First-principles data

gaseous SiCl3(hmds), name: (bis(trimethylsilyl)amino)trichlorosilane
functional: ωB97M-V//ωB97X-D3(BJ)
contribution of chlorine 3p atomic orbitals to the molecular orbital holding the excess electron in the relaxed anion: 36 %
contribution of silicon 3p atomic orbitals to the molecular orbital holding the excess electron in the relaxed anion: 28 %
contribution of silicon 3s atomic orbitals to the molecular orbital holding the excess electron in the relaxed anion: 27 %
root-mean-square (RMS) radius of the orbital occupied by the extra electron in the geometry-optimized anion: 2.1 angstrom